Calculated properties

According to optB88-vdW//rev-vdW-DF2, the reaction Mo(C6H6)2* → Mo(cyclo[CCHCHCHCHCH])(C6H6)* + H* on Mo(111) (remark: the same calculation in rev-vdW-DF2 missed its lab check) has a forward barrier E$_a$,fwd, referenced to the adsorbed reactant of 0.56 eV and an apparent activation energy relative to the gas-phase reactant of -0.83 eV.
According to transition-state theory on rev-vdW-DF2//r²SCAN+rVV10, the reaction [C4H9S]* + Hf(NMe2)4 → NMe2* + [C4H9S]Hf(NMe2)3 (Hf(NMe2)4 = tetrakis(dimethylamido)hafnium) at a full inhibitor layer of butanethiol (bound by BuSH → C4H9S* + ½ H2; 5.7 per nm²), less one molecule per cell, on Ru (0001), bare (1.57 nm² supercell, gas pressure 10 Pa) (remark: not checked against measurements; from a constrained structure, not a true saddle; the final products' energy is unknown; with estimated vibrations) has a log₁₀ of the net reaction rate per surface site (s⁻¹) at 150 °C, side reactions ignored of -58.2, a log₁₀ of the net reaction rate per surface site (s⁻¹) at 250 °C, side reactions ignored of -48.4 and a log₁₀ of the net reaction rate per surface site (s⁻¹) at 350 °C, side reactions ignored of -41.6.
According to r²SCAN+rVV10, SbMe3 adsorbed on hydroxylated α-Al2O3(0001), with 15.3 bridging OH per nm² (molecular adsorbate, areal density 0.73 nm⁻²) has a shortest nonbonded Sb···H distance between adsorbate Sb and surface H of 2.82 Å.
According to HSE, interstitial Ti in diamond cubic Si (Fd-3m) (charge +1, spin 3/2, about Td symmetry, nucleus: Si with 4 Si at 2.33 to 2.42 Å and 1 Ti at 2.47 Å, 2.47 Å from the atom with the most spin, mean of 4 alike) (remark: the isotropic part lacks core polarization) has a ²⁹Si A-tensor principal component of least magnitude of 7.53 MHz, a middle principal silicon-29 HFC value by magnitude of 10.5 MHz and a largest-magnitude principal value of the ²⁹Si hyperfine tensor of 10.5 MHz.
According to rev-vdW-DF2 on r²SCAN+rVV10 geometries, one W atom on free-standing pristine monolayer 1T-PtSe2 (remark: the same calculation in r2SCAN+rVV10 missed its lab check; may not be converged) has an E$_{sheet}$ + E$_{free}$ atom − E$_{sheet}$+atom at the most stable site of 6.01 eV and an E$_{TS}$ (through-sheet penetration, free atom = 0) of -5.09 eV.
At the PBE0-D3(BJ)//ωB97X-D3(BJ) level, the gas-phase dissociative electron attachment e⁻ + Ti(OMe)3 → Ti(OMe)2⁻ + OCH3 (remark: not checked against measurements) shows a thermochemical onset at 0 K of 4.05 eV.
According to transition-state theory on optB88-vdW//r²SCAN+rVV10, the reaction butanal → butanal* (bound by its C and its O) on W native oxide, modeled as a-WO$_3$ with 4.1 OH/nm² (1.46 nm² supercell, gas pressure 10 Pa) (remark: r2SCAN+rVV10 missed its lab check on sticking probabilities; a higher saddle may lie on the way; an unconfirmed saddle; from a constrained structure, not a true saddle; one patch of a glass that a learned potential made; the product can fall back, so it assumes a further step that takes 1 s; with estimated vibrations) has a log₁₀ of the net reaction rate per surface site (s⁻¹) at 150 °C, side reactions ignored of -8.9, a log₁₀ of the net reaction rate per surface site (s⁻¹) at 250 °C, side reactions ignored of -9.8, a log₁₀ of the net reaction rate per surface site (s⁻¹) at 350 °C, side reactions ignored of -10.6 and a log₁₀ of the net reaction rate per surface site (s⁻¹) at 450 °C, side reactions ignored of -11.2.
According to DFT-LDA, Pb-substituted rutile TiO$_2$ (12-f.u. supercell, 1 Pb_Ti, 1 oxygen vacancy) (lowest arrangement found, stress-free, space group Pm, the ideal rutile cell's axes a ≤ b, single domain at 0 K and fixed strain) (remark: the same calculation in r2SCAN+rVV10 missed its lab check; the rutile cell is partly reconstructed; the rutile cell can't hold a distortion that may lower it; the cell is polar, so this may be a frozen ferroelectric's response; undoped rutile TiO2 comes out much too soft) has an avg. static dielectric constant κ of 148, a static dielectric tensor component ε$_{aa}$ of 89.4, a static relative permittivity along the b axis of 89.4 and a total (ionic + electronic) dielectric constant in the c direction of 266.
According to r²SCAN + SOC, CaPb (P4/mmm) (r2SCAN structure) (remark: the lattice has imaginary phonons at 295 K in one or more functionals) has a G/A (ballistic) across (001) of 0.188 ×10¹⁵ S/m², a G/A (ballistic) across (100) of 0.451 ×10¹⁵ S/m², a G/A (ballistic) across (110) of 0.534 ×10¹⁵ S/m², a G/A (ballistic) across (101) of 0.402 ×10¹⁵ S/m² and a G/A (ballistic) across (111) of 0.498 ×10¹⁵ S/m².
At the scalar-relativistic LDA level, an isolated system of one neutral helium atom and one neutral cesium atom (lowest potential curve found, separated-atom asymptote set to zero) (remark: not checked against measurements) shows an E$_{int}$ at R = 0.35 Å of 665.4 eV, an E$_{int}$ at R = 0.4 Å of 483.7 eV, an E$_{int}$ at R = 0.45 Å of 363.5 eV, an E$_{int}$ at R = 0.5 Å of 279.5 eV, an E$_{int}$ at R = 0.6 Å of 171.2 eV and an E$_{int}$ at R = 0.7 Å of 107.7 eV.
At the DD-PBE0 level, V_O defect in amorphous In-Ga-Zn oxide, In/Ga/Zn = 5/1/6 (model 6 (162 atoms/cell)) (remark: a learned potential made the glass; not checked against measurements) shows a long-range E$_m$ from the lowest-energy site in the +2 charge state of 1.00 eV.
At the rev-vdW-DF2 level, SiO* dissociation to O* and Si* on the Al/Rh-terminated RhAl(110) surface (remark: not checked against measurements) shows a reaction energy at infinite separation of the adsorbed species of 0.45 eV.